Computed values

tetragonal FeMn₄Nb₅ (space group P4/mmm) by r2SCAN => elastic constant (C11) 413 GPa, elastic constant (C12) 122 GPa, elastic constant (C13) 133 GPa, elastic constant (C33) 370 GPa, elastic constant (C44) 75.0 GPa, elastic constant (C66) 69.4 GPa